Calculated properties

| crystal | case | theory | remark | result |
|---|---|---|---|---|
| pristine Mo(110) | Co atom (in C11H10Co2O5; bonded to 4 C and Co, and to 2 Mo of the surface) of the adsorbed product of the step CCTBA → CO* + C11H10Co2O5* (CCTBA dissociates at its Co-C bond), 0.89 nm⁻² coverage | r²SCAN+rVV10 | the product may have lower forms | minimum bond distance r<sub>min</sub>(Co–C) 1.88 angstrom; maximum Co–C bond length 1.93 angstrom; Co–Co bond length 2.54 angstrom; smallest r(Co–Mo) to a substrate atom 2.46 angstrom; maximum bond length r<sub>max</sub>(Co–Mo_surf) 2.73 angstrom; perpendicular height above the outermost heavy atom of the adsorbate-free substrate 2.0 angstrom |
| pristine Ru(0001) | Co atom (bonded to 3 C and N, and to 2 Ru of the surface) of intact adsorbed Co(CO)3(NO), 0.99 nm⁻² coverage | r²SCAN+rVV10 | partly dissociated, with a bond stretched by over 18% | minimum bond distance r<sub>min</sub>(Co–C) 1.75 angstrom; maximum Co–C bond length 1.87 angstrom; internuclear distance of the cobalt-nitrogen bond 1.96 angstrom; smallest r(Co–Ru) to a substrate atom 2.47 angstrom; maximum bond length r<sub>max</sub>(Co–Ru_surf) 2.58 angstrom; perpendicular height above the outermost heavy atom of the adsorbate-free substrate 2.1 angstrom |